Simulation summary

Compound  System  Method  Integrated spin density on V
[VOF(OH)(H₂O)₃] in aqueous solution  distorted octahedral, S = 1/2  ωB97M-V/SMD//B3LYP-D4 with no outer waters  1.09
[VO(C₂H₅O₇P₂)(OH)(H₂O)₂]²⁻ in aqueous solution  distorted octahedral, doublet, ligand bound by 2 phosphoryl O, protonated at alcohol O and phosphoryl O; ligand, in any protonation state: 1-hydroxyethane-1,1-diphosphonate  ωB97M-V/SMD//B3LYP-D4 with no outer waters  1.09